Computed values

Ir(111)-supported Pt3Pd at 35 °C under a pressure of 100 Pa by our DFT code (PBE) → min. ΔE_ex with the 2nd layer 0.45 eV, O + H activation energy E_a 0.89 eV, energy barrier for the OH + H reaction 0.31 eV, log10 t_clean (t_clean in seconds) 1.63
Pt3Ru/Ir/Ru(0001) (ε = +2%) by RPBE → min. ΔE_ex with the 2nd layer -0.34 eV, signed deviation of OH from the scaling relation -0.23 eV
Os(0001)-supported Os3Ag overlayer (applied strain +1%, 300 °C, 1000 Pa) by our DFT code (PBE) → min. ΔE_ex with the 2nd layer 1.99 eV, O + H activation energy E_a 1.91 eV, energy barrier for the OH + H reaction 1.24 eV, log10 t_clean (t_clean in seconds) 3.46
Pt/Ru(0001) at 300 °C and 10000 Pa by VASP (RPBE) → min. ΔE_ex with the 2nd layer 0.61 eV, O + H activation energy E_a 0.96 eV, energy barrier for the OH + H reaction 0.60 eV, log10 t_clean (t_clean in seconds) -3.16
Cu(111) at +2% strain, 100 °C, 10000 Pa by our DFT code (PBE) → min. ΔE_ex with the 2nd layer 0.00 eV, O + H activation energy E_a 1.13 eV, log10 t_clean (t_clean in seconds) 1.63
Pt/Ir/Ru(0001) under −0.6% strain at 125 °C and 1 Pa by VASP (RPBE) → min. ΔE_ex with the 2nd layer 0.60 eV, energy barrier for the OH + H reaction 0.52 eV, log10 t_clean (t_clean in seconds) 2.11
Pt3In/Ru(0001), 170 °C, 10000 Pa by RPBE → min. ΔE_ex with the 2nd layer 1.29 eV, O + H activation energy E_a 0.60 eV, energy barrier for the OH + H reaction 0.19 eV
Os/Ru(0001) (ε = +2%, T = 275 °C, p = 10000 Pa) by RPBE → min. ΔE_ex with the 2nd layer -0.18 eV, O + H activation energy E_a 1.68 eV, energy barrier for the OH + H reaction 0.82 eV
Au3Pd/Pd/Au(111) at 400 °C and 10000 Pa by VASP (RPBE) → min. ΔE_ex with the 2nd layer 0.22 eV, O + H activation energy E_a 0.96 eV, energy barrier for the OH + H reaction 0.57 eV, log10 t_clean (t_clean in seconds) -3.85
Rh/Ru(0001), 160 °C, 10 Pa by our DFT code (PBE) → min. ΔE_ex with the 2nd layer 0.35 eV, O + H activation energy E_a 1.18 eV, energy barrier for the OH + H reaction 0.78 eV, log10 t_clean (t_clean in seconds) 0.33
platinum (111) surface with its second atomic layer replaced by rhodium by RPBE → min. ΔE_ex with the 2nd layer 0.35 eV, dissolution potential U_diss 1.38 V
Ru(0001)-supported Rh3Au at 25 °C under a pressure of 1 Pa by our DFT code (PBE) → min. ΔE_ex with the 2nd layer 0.48 eV, O + H activation energy E_a 1.33 eV, energy barrier for the OH + H reaction 0.82 eV, log10 t_clean (t_clean in seconds) 8.03
Rh(111) with a surface layer of Pd3Ag (T = 180 °C, strain = +2%) by our DFT code (PBE) → min. ΔE_ex with the 2nd layer 0.68 eV, adsorption energy of CO -1.61 eV, ν(M–CO) of atop CO 436 cm⁻¹, C–O stretching frequency of atop CO 2049 cm⁻¹
Pt3In/Ir/Re(0001) heterostructure subjected to +2% strain at T = 250 °C by RPBE → min. ΔE_ex with the 2nd layer 1.12 eV, adsorption energy of CO -1.23 eV
Rh/Ir(111) at −0.3% strain, 110 °C, 100 Pa by RPBE → min. ΔE_ex with the 2nd layer 0.08 eV, O + H activation energy E_a 1.24 eV, energy barrier for the OH + H reaction 0.86 eV
Cu/Ir(111) under +1.5% strain at 400 °C by RPBE → min. ΔE_ex with the 2nd layer 0.88 eV, adsorption energy of CO -0.797 eV
Cu/Ru(0001) (ε = −1%, T = 200 °C, p = 100 Pa) by our DFT code (PBE) → min. ΔE_ex with the 2nd layer 1.28 eV, O + H activation energy E_a 1.08 eV, log10 t_clean (t_clean in seconds) -0.95
Pt/Cu/Ru(0001) at −0.2% strain, 190 °C by VASP (RPBE) → min. ΔE_ex with the 2nd layer -0.07 eV, ν(M–CO) of atop CO 438 cm⁻¹, C–O stretching frequency of atop CO 2073 cm⁻¹
Ru(0001)-supported Pt3Au overlayer (applied strain −1%, 300 °C, 10000 Pa) by RPBE → min. ΔE_ex with the 2nd layer 1.13 eV, O + H activation energy E_a 0.77 eV, energy barrier for the OH + H reaction 0.29 eV
Rh3Au/Re/Ir(111) heterostructure subjected to +1.5% strain at T = 110 °C by VASP (RPBE) → min. ΔE_ex with the 2nd layer 0.86 eV, ν(M–CO) of atop CO 435 cm⁻¹, C–O stretching frequency of atop CO 2024 cm⁻¹
Pd/Pt/Ir(111) under +2% strain at 200 °C by VASP (RPBE) → min. ΔE_ex with the 2nd layer 0.03 eV, adsorption energy of CO -1.36 eV, ν(M–CO) of atop CO 438 cm⁻¹, C–O stretching frequency of atop CO 2064 cm⁻¹
Cu(111)-supported Cu3Au overlayer (applied strain −1%, 150 °C, 100 Pa) by our DFT code (PBE) → min. ΔE_ex with the 2nd layer 0.69 eV, O + H activation energy E_a 0.83 eV, log10 t_clean (t_clean in seconds) 2.73
−1% strained Os(0001) at 10 Pa and 25 °C by VASP (RPBE) → min. ΔE_ex with the 2nd layer 0.00 eV, O + H activation energy E_a 1.45 eV, energy barrier for the OH + H reaction 0.93 eV, log10 t_clean (t_clean in seconds) 11.0
Pt/Pd/Au(111) under +1% strain at 300 °C and 100 Pa by our DFT code (PBE) → min. ΔE_ex with the 2nd layer 0.04 eV, O + H activation energy E_a 1.26 eV, energy barrier for the OH + H reaction 0.81 eV, log10 t_clean (t_clean in seconds) -2.15
Ir3Sn/Ir(111), 150 °C by VASP (RPBE) → min. ΔE_ex with the 2nd layer 1.05 eV, adsorption energy of CO -1.34 eV, C–O stretching frequency of atop CO 2044 cm⁻¹, fractional coverage of CO 0.25 ML
Ag3Pd/Pd(111) at +2% strain, 150 °C by RPBE → min. ΔE_ex with the 2nd layer 0.15 eV, adsorption energy of CO -1.20 eV
Pt/Os(0001) (ε = −2%, T = 25 °C, p = 1000 Pa) by VASP (RPBE) → min. ΔE_ex with the 2nd layer 0.64 eV, O + H activation energy E_a 0.99 eV, energy barrier for the OH + H reaction 0.68 eV, log10 t_clean (t_clean in seconds) 2.56
Pt/Re/Ru(0001) at 25 °C and 1 Pa by RPBE → min. ΔE_ex with the 2nd layer 0.27 eV, O + H activation energy E_a 0.70 eV, energy barrier for the OH + H reaction 0.45 eV
Ru(0001) with a surface layer of Pt3Zn (T = 120 °C, strain = +2%) by our DFT code (PBE) → min. ΔE_ex with the 2nd layer 1.15 eV, ν(M–CO) of atop CO 469 cm⁻¹, C–O stretching frequency of atop CO 2056 cm⁻¹
Pt(111) with a surface layer of Pt3Sn (T = 150 °C, strain = −1%) by RPBE → min. ΔE_ex with the 2nd layer 0.44 eV
Ru(0001)-supported Ir3Ru overlayer (applied strain −1.2%, 160 °C, 10000 Pa) by RPBE → min. ΔE_ex with the 2nd layer 0.27 eV, O + H activation energy E_a 1.08 eV
Pt3Ag/Co/Ru(0001) surface (T = 200 °C) by VASP (RPBE) → min. ΔE_ex with the 2nd layer 0.46 eV, ν(M–CO) of atop CO 441 cm⁻¹, C–O stretching frequency of atop CO 2053 cm⁻¹, T_des 232 K, fractional coverage of CO 0.00 ML